Computed values

tetragonal AgCuCdSiSe4 (space group I-4) | hybrid DFT (HSE06) | theoretical widest DOS gap near the Fermi level EF 1.408 eV | theoretical energy of the lowest unoccupied state relative to the highest occupied state 1.408 eV